When the Ni-Cu-Zn compound NiCu$_5$Zn$_2$ (P4/mmm, no. 123) is calculated with r2SCAN, the L* is 87, the a* (CIELAB colour) is 1, the b* value is 8 and the metric chroma C*$_{ab}$ is 8.
We ran r2SCAN on the Ta-V-Mo compound TaVMo$_2$ (Pmma, no. 51) and found that its mean Bader effective charge Q$_B$ of Ta is 0.52 e, its mean Bader effective charge Q$_B$ of V is 0.67 e and its mean Bader effective charge Q$_B$ of Mo is -0.60 e.